Simulation summary

Compound; Symmetry; Case; Functional; Remark; Result
Ru2GeSi; P21; -; MACE-MPA-0 (machine-learned potential); without LO-TO splitting; highest phonon wavenumber at q = 0 (without LO–TO splitting) 409 cm-1
TaNb2C3(001); No. 71; slab thickness = 9.5 Å; DFT (PBEsol); doubtful: it includes the strain energy of another functional's geometry; specific surface energy 3.35 J m⁻²